Calculated properties

r²SCAN gives an In atom (bonded to 5 O; 3.08 Å from the defect) at interstitial H (charge -1; as H on metal; nearest metals Zn at 1.7 Å, Zn at 1.7 Å, Ga at 2.8 Å, Zn at 3.0 Å and In at 3.1 Å) in amorphous 5:1:6 indium-gallium-zinc oxide (remark: such values missed their lab check, which had only other elements; a learned potential made the glass; usually not the lowest form at this charge) a ¹¹⁵In C_Q of -199 MHz and an electric-field-gradient (EFG) asymmetry η of 0.68. CCSD(T)//ωB97X-D3(BJ) predicts that the gas-phase ion-pair formation e⁻ + As(vinyl) → As⁻ + C2H3⁺ + e⁻ (remark: not checked against measurements) has a thermodynamic threshold (T = 0 K) of 10.64 eV. harmonic transition-state theory on r2SCAN+rVV10//rev-vdW-DF2 predicts that the reaction Ta((CH3)3CN)(NH3)* → Ta((CH3)3CN)* + NH3* on N-terminated ε-TaN(10-11) (remark: the same calculation in rev-vdW-DF2 missed its lab check on barriers; the barrier may be too low, as DFT didn't follow the whole path) has a base-10 logarithm of the forward reaction rate constant in s⁻¹ at 200 °C of 4.3, a base-10 logarithm of the forward reaction rate constant in s⁻¹ at 300 °C of 5.8, a base-10 logarithm of the forward reaction rate constant in s⁻¹ at 400 °C of 6.9 and a log₁₀(k_−1/s⁻¹), reverse step, per site with θ = 1 for each reacting adsorbate, T = 300 °C of 3.9. r2SCAN+rVV10 gives the reaction H2 → H* + H* (dissociative adsorption) on clean Pt(111) (A = 1.07 nm² per surface cell) (remark: its electronic state is in doubt) a zero-point vibrational contribution to ΔE_ads in the pre-reaction state of 0.02 eV and a difference in zero-point energy between the product and the separated reactants (product minus reactants) of 0.07 eV. ωB97X-D3(BJ) gives the product complex of the gas-phase protolysis Ru(EtCp)(dmpd) + HCl → Ru(EtCp)Cl + Hdmpd (singlet; Hdmpd: 2,4-dimethyl-1,3-pentadiene, dmpd: 2,4-dimethylpentadienyl) an entropy minus the summed entropies of the isolated reactants, all at 1 bar and 298 K of -144.8 J/(mol K) and an overall charge on the first reactant's atoms by Hirshfeld (stockholder) partitioning of 0.29 e. RPBE//rev-vdW-DF2 predicts that AlF* on Mo(111) (in-plane cell area 1.2 nm²) (remark: not checked against measurements) has an average chemisorption or physisorption energy per adsorbate at 13.3 per nm², negative if bound of -2.42 eV. RPBE//r2SCAN+rVV10 gives the etch step *RuO3 + *O → RuO4(g) (the Ru is an adatom, and takes O from the terrace) on Ru(0001) with a terrace O coverage of 1.0 nm⁻² (surface area of 1.01 nm² per cell) (remark: not checked against measurements; a higher saddle may lie on the way; a structure isn't fully relaxed; its electronic state is in doubt; the saddle may be that of another motion) an E_a,reverse relative to an intermediate of -0.07 eV. r2SCAN ΔSCF on HSE06 geometries gives an N atom (bonded to 3 Al at 1.77 to 1.82 Å; 0.2 Å from the defect's centre; 1.0 Å into the amorphous Al2O3 from the interface at the N face (000-1) of Al0.25Ga0.75N) at an O vacancy (charge 0; 1.1 Å into the amorphous Al2O3 from the interface at the N face (000-1) of Al0.25Ga0.75N) in a stack of Al2O3 on Al0.25Ga0.75N(0001) (remark: atoms' shifts narrowly missed their lab check; one small model of the interface; the glass has partly ordered; atoms move off their sites) a N 1s binding energy shift with respect to the same atom without the defect of -1.29 eV. HISS gives interstitial Ge in diamond cubic Si (space group Fd-3m) (net spin 0 μB at charge +2 and 1 μB at charge +1) (remark: one charge is never the lowest (negative U); this method missed its lab check) a trap level E_t − E_v (2+/+) of 1.00 eV and a trap depth E_c − E_t (2+/+) of 0.42 eV. r²SCAN gives a Ga atom (bonded to 4 O at 1.81 to 1.95 Å) in low-density non-crystalline InGaZnO4 (mass density 4.75 g/cm³) (quenched sample no. 1, free of defects) (remark: such values missed their lab check; a learned potential made the glass) a ⁷¹Ga quadrupole coupling constant (C_Q) of 24.7 MHz and an electric-field-gradient (EFG) asymmetry η of 0.74. r²SCAN predicts that MgIn3 (space group Pm-3m) (remark: not checked against measurements) has a combined area of the spin-up and spin-down Fermi surfaces of 31.5 Å⁻², an average carrier speed at the Fermi level of 15.1 ×10⁵ m/s and a density of states at the Fermi level of 0.326 states/(eV atom). HSE06//r2SCAN+rVV10 predicts that the reaction HBr(g) → HBr(surface, split or whole) on otherwise bare amorphous HfO2 slab carrying 0.8 adsorbed HBr per nm² (surface area of 1.20 nm² per cell) (remark: not checked against measurements; one patch of a glass that a learned potential made) has a mean energy of reaction for building up this coverage from zero of -2.47 eV.